First-principles data

- melt-quenched amorphous Ta<sub>0.77</sub>Zr<sub>0.18</sub>Bi<sub>0.05</sub>O<sub>2.36</sub>: r2SCAN+rVV10 (remark: a learned potential made the glass) material density 7.496 g cm⁻³, E-modulus 104 GPa, mean cation coordination number 5.92, average bond length 2.022 Å, formation energy per atom -3.07 eV/atom
- amorphous As48Se52: r2SCAN with HSE06's shift (remark: a learned potential made the glass; this method failed a lab check: Tauc gap, between like materials) calculated optical band gap (Tauc) 1.40 eV
- melt-quenched amorphous In<sub>0.56</sub>Sn<sub>0.24</sub>Zn<sub>0.2</sub>O<sub>1.52</sub>: r2SCAN (remark: a learned potential made the glass) static dielectric constant ε<sub>0</sub> 15.9
- melt-quenched amorphous HfO<sub>2</sub>-Ta<sub>2</sub>O<sub>5</sub> (25 mol% Ta<sub>2</sub>O<sub>5</sub>, balance HfO<sub>2</sub>): r2SCAN with HSE06's shift (remark: a learned potential made the glass) calculated optical band gap (Tauc) 4.95 eV, refractive index n at λ = 633 nm 2.095